monoclinic ZrO2 (P21/c), Cl on O's site next to Mg on Zr's site, charge -2, spin 1/2, on the O site with 3 Zr at a mean 2.09 Å, about C1 symmetry, nucleus: Zr with 6 O at 2.12 to 2.29 Å and 1 Cl at 2.48 Å, with the most spin | PBEsol on HSE06 geometries (remark: hardly checked against measurements for such a metal; much of the isotropic part may be the PAW potential's error; the isotropic part is numerically unsure by about 3 MHz; the orbital term is left out, and may be large; the isotropic part lacks core polarization) | isotropic ⁹¹Zr hyperfine coupling a 36.6 MHz
HfZrO$_4$ (Pc, #7), $\mathrm{Al_{Zr}}$–$\mathrm{Ti_{Hf}}$ pair, polar orthorhombic phase, Hf and Zr in alternate (001) planes, charge 0, spin 1/2, about C1 symmetry, nucleus: Zr with 7 O at 2.03 to 2.30 Å, 3.69 Å from the atom with the most spin | r2SCAN on HSE06 geometries (remark: a lower, rearranged state exists; the isotropic part is numerically unsure by about 3 MHz; the isotropic part lacks core polarization; in a test radical the isotropic part was over 25% off the all-electron value) | isotropic ⁹¹Zr hyperfine coupling a 2.64 MHz